First-principles data

CdSiP2 chalcopyrite(001) surface, half a layer of P termination above CdSi
functional: r2SCAN
outward displacement of the outermost P atoms relative to the slab centre: 0.11 Å

orthorhombic YBiO3(100) surface (Pnma), 2 O termination above O, from the bulk band edges
functional: HSE06
electron affinity (EA): 2.35 eV

orthorhombic MgNiAl4 (Pmma), neutral V_Mg defect, Mg-rich chemical potentials
functional: r2SCAN
unrelaxed E_form: 0.93 eV
change in net magnetic moment: 0.0 Bohr magnetons

monoclinic La3AgO6 (P2/m), V_La defect, Wyckoff 2n, x = 0.39, y = 0.5, z = 0.23
functional: HSE06
remark: further charges may be stable
(+/0) level relative to the valence band maximum: 0.79 eV
(+/0) level's depth below the conduction band minimum: 1.67 eV
(0/-) level relative to the valence band maximum: 1.58 eV
(0/-) level's depth below the conduction band minimum: 0.89 eV
(-/3-) level relative to the valence band maximum: 1.93 eV
(-/3-) level's depth below the conduction band minimum: 0.54 eV

orthorhombic W2O3(PO4)2 (Pnma), O_i defect
functional: r2SCAN with HSE06 band edges
no. of unpaired electrons for defect charge +2: 2
no. of unpaired electrons for defect charge +1: 1
no. of unpaired electrons for defect charge 0: 0.00
no. of unpaired electrons for defect charge -2: 0.00

trigonal TaSeS (P-3m1)
functional: r2SCAN+rVV10
magnitude of ms(Ta) with SOC: 0.25 Bohr magnetons
net μ_spin (SOC): 0.55 μB per formula unit

monoclinic V2O5 (C2/m), N_O defect, Wyckoff position 4i (0.32, 0, 1.0)
functional: HSE06
(3+/2+) level relative to the valence band maximum: 1.85 eV
(3+/2+) level's depth below the conduction band minimum: 1.29 eV

Cu2GeTe2.267S0.733 (Imm2), random mixed crystal
functional: r2SCAN+rVV10
mean nearest-neighbour Cu–Te distance: 2.55 Å
mean nearest-neighbour Cu–S distance: 2.29 Å
mean nearest-neighbour Ge–Te distance: 2.64 Å
mean nearest-neighbour Ge–S distance: 2.35 Å